First-principles data

1. TaCoAl2 (Fmmm), +1.6% uniaxial strain along [010]: LDA density of states within about 0.4 eV of the Fermi level 0.999 states/eV per atom, largest spin moment on one atom 0.664 μB
2. MoW2NbSe8 (P-6m2), -4.5% biaxial strain in the (0001) plane: PBE density of states within about 0.4 eV of the Fermi level 0.264 states/eV per atom
3. Sn2Cu3Ag3 (Pm), -0.8% uniaxial strain along [001]: PBEsol+D3 density of states within about 0.4 eV of the Fermi level 0.262 states/eV per atom
4. AlTa4C3 (P63/mmc): r2SCAN density of states within about 0.4 eV of the Fermi level 0.294 states/eV per atom